DFT results

According to DFT-r2SCAN, O substituting for N in Ga4NAs2Sb (I-42m) (1 in 4) has an energy of substitution of -1.32 eV. At the r2SCAN+D3(BJ)+SOC level, Ba substituting for Sr in Sr4SbAs (P4/mmm) (1 in 16) (remark: doubtful: it includes the strain energy of another functional's geometry) shows an energy of substitution of 0.01 eV. At the PET-OMat-S (machine-learned potential) level, a Gd atom occupying an In lattice site (4-fold site) in InTe (I4/mcm, #140) (site fraction 1/16) shows an energy of substitution of -1.68 eV. According to DFT-PBEsol, Mg substituting for Co in Heusler FeCo2Ge (Fm-3m) (1 in 16) has an energy of substitution of 1.36 eV.